{"formula": "La₄Ti₃O₁₂", "sg": "R3̄", "case": "biaxially strained by +1.2% in the (112̄0) plane", "xc": "DFT (PBEsol)", "static dielectric constant ε0": 69.2}
{"formula": "PbBiVO5", "sg": "P-1", "xc": "DFT (PBEsol)", "static dielectric constant ε0": 24.6}